Simulation summary

crystal & symmetry & case & method & calculated band gap [eV] \\
\hline
cubic BaCaSnBiO$_{6}$ & F$\bar{4}$3m & at a pressure of 3 GPa & HSE06 & 0.00 \\
orthorhombic ordered Zr$_{0.5}$Ti$_{0.5}$Te$_{2}$ & Cmc2$_{1}$ & at a pressure of 1.5 GPa & HSE06 & 0.25 \\